Computed values

r2SCAN run on K2TaBr4I2 (I4/mmm) finished: heat of formation = -1.43 eV/atom
r2SCAN run on Ta2Pd9Zn (P4/mmm) finished: lattice constant a = 3.918 angstrom, c-axis lattice parameter = 11.73 angstrom